First-principles data

| Compound | System | Theory | Remark | Result |
|---|---|---|---|---|
| amorphous In-Zn oxide (In:Zn = 1:1) | O atom (bonded to 4 In; 3.77 Å from the defect) at interstitial H (charge +1; as a hydroxyl; nearest metals In at 2.6 Å, In at 2.6 Å, In at 2.8 Å, Zn at 2.9 Å and Zn at 3.1 Å) | r²SCAN | such values missed their lab check; a learned potential made the glass; the sign means little, as η is near 1 | ¹⁷O quadrupole coupling constant (C_Q) -2.27 MHz; asymmetry parameter η of the electric field gradient tensor 0.96 |
| Si–N bond cleavage by F⁻ in the silicon nitride cluster model SiF3-NH2 in aqueous solution | 1 M etchant, 3 more waters treated explicitly, associative channel | r2SCAN-D4/SMD//B3LYP-D4 | this method missed its lab check; the change with temperature is unreliable; ωB97M-V's Si-N barriers are far below those from measured etch rates | lg(k/s⁻¹) per bond from Eyring theory at 80 °C and c(etchant) = 1 mol/L 7.1 |